Simulation summary

According to GGA-PBEsol, a sheet of MoW2Te6 has an average in-plane Young's modulus Y$_{2D}$ of 92.84 N/m. At the PET-MAD-S 1.6 (machine-learned potential) level, a sheet of NbS2Cl2 shows an average in-plane Young's modulus Y$_{2D}$ of 52.83 N/m. At the r²SCAN level, a 2D sheet of indium(II) selenide shows an average in-plane Young's modulus Y$_{2D}$ of 53.10 N/m. At the SevenNet-l3i5 (machine-learned potential) level, a 2D sheet of HfSeTe shows an average in-plane Young's modulus Y$_{2D}$ of 45.43 N/m.